Calculated properties

| compound | case | functional | remark | common logarithm of the barrier-crossing frequency per free site, in s⁻¹, from the gas at 1 Torr and 100 °C | common logarithm of the barrier-crossing frequency per free site, in s⁻¹, from the gas at 1 Torr and 200 °C | common logarithm of the barrier-crossing frequency per free site, in s⁻¹, from the gas at 1 Torr and 300 °C | common logarithm of the barrier-crossing frequency per free site, in s⁻¹, from the gas at 1 Torr and 400 °C |
|---|---|---|---|---|---|---|---|
| bare TiO2(110) (rutile) | reaction H2 → H* + H* (dissociative adsorption), surface cell area 1.15 nm² | transition-state theory on r2SCAN+rVV10 | this method missed its lab check on barriers; sensitive to the slab's thickness | -5.1 | -3.3 | -2.1 | -1.3 |